Calculated properties

## AlN in P6₃mc, wurtzite, uniaxial compression along [2-1-10], all other stress components relaxed
r²SCAN results
remark: past the first instability in r2SCAN
transverse strain ε⊥ orthogonal to [0001] and the load under an applied compressive strain of 28%: 5.7 %
transverse strain ε⊥ orthogonal to [0001] and the load under an applied compressive strain of 29%: 6.0 %
transverse strain ε⊥ orthogonal to [0001] and the load under an applied compressive strain of 29.5%: 6.2 %
transverse strain ε⊥ orthogonal to [0001] and the load under an applied compressive strain of 30%: 6.7 %

## Si in Fd-3m, periodically ordered alloy containing 1 Sn_Si per 8 Si lattice sites, Si₇Sn (P-43m), uncharged cell, stretched in the [111] direction with all other strains free to relax
r²SCAN results
ε_trans along [1-10] at ε_axial = +15%: -1.7 %
ε_trans along [1-10] at ε_axial = +17.5%: -1.8 %
ε_trans along [1-10] at ε_axial = +20%: -1.9 %
ε_trans along [1-10] at ε_axial = +22.5%: -2.1 %